First-principles data

When CrPt4AuP in P4/mmm (on the lattice of CrPt4CoP) is calculated with r2SCAN, the net spin moment is 0.56 μB/atom. We ran HSE06 on Ti3Cu2In3 in P-62m, No. 189 (biaxially strained by -0.8% in the (0001) plane) and found that its net spin moment is 0.12 μB/atom. We ran HSE06 on Mn2CoPt2Ni in P4mm, No. 99 (remark: not the ground state; doubtful: the cell isn't fully relaxed) and found that its net spin moment is 2.16 μB/atom. We ran LDA on Ca2CoZnO6 in C2/m, No. 12 and found that its net spin moment is 0.30 μB/atom. We ran MS1 on CuCdF5 in C2/m, No. 12 and found that its net spin moment is 0.28 μB/atom. In the lab, MnSe2 (P-3m1) shows a saturation moment per atom of 1.3 μB (monolayer, film, approximate, MBE-grown on GaSe-seeded GaAs). We ran r2SCAN+rVV10 on MnSe2 in P-3m1 (spins parallel) and found that its net spin moment is 1.02 μB/atom. We ran PBE+U on Ni3AgO4 in Fm-3m, No. 225 and found that its net spin moment is 0.50 μB/atom. When CsCrTe2 in R3m (-0.5% biaxial strain in the (0001) plane) is calculated with r2SCAN, the net spin moment is 0.75 μB/atom. When MnFeCo3Ni3 in Amm2, No. 38 is calculated with r2SCAN, the net spin moment is 1.68 μB/atom. We ran WC on spinel Ni2GeO4 (at p = 5 GPa) and found that its net spin moment is 0.57 μB/atom. When VNi5As in P4/mmm is calculated with LDA, the net spin moment is 0.07 μB/atom. When TaOsAgO6 in P312, No. 149 (biaxially strained by -2% in the (0001) plane) is calculated with PBEsol, the net spin moment is 0.20 μB/atom. When Co3CuAl4 in P3m1, No. 156 (in the Co3CuIn4 lattice) is calculated with r2SCAN+rVV10 (remark: doubtful: a control may not isolate what it is meant to, or may not be quite as described), the net spin moment is 0.63 μB/atom. We ran PBEsol+SOC on Nb2MoCo in P4/mmm and found that its net spin moment is 0.21 μB/atom. When HfFe2Al in Pm-3m, No. 221 is calculated with PBEsol, the net spin moment is 0.07 μB/atom. We ran PBEsol on CeAgAuGa2 in P4/nmm and found that its net spin moment is 0.15 μB/atom. When CaFeIrGe2 in F222 (F222 order) is calculated with r2SCAN, the net spin moment is 0.50 μB/atom. When Pd3NiAu2 in P4/mmm, No. 123 (in the Pd3NiCu2 lattice) is calculated with LDA (VWN), the net spin moment is 0.11 μB/atom. When Mn2FeSi in F-43m is calculated with WC (remark: doubtful), the net spin moment is 0.51 μB/atom. We ran mBJ on RbCrTeO6 in P312 (at 10 GPa) and found that its net spin moment is 0.11 μB/atom. When VPt3S3Se5 in P3m1, No. 156 is calculated with optB86b-vdW, the net spin moment is 0.10 μB/atom. We ran GAM on Co4N in Pm-3m and found that its net spin moment is 1.38 μB/atom. When Fe4Ni2InGa in P-4m2, No. 115 is calculated with r2SCAN, the net spin moment is 1.37 μB/atom. We ran r2SCAN+rVV10 on K3MnCl5 in I4/mcm, No. 140 and found that its net spin moment is 0.56 μB/atom.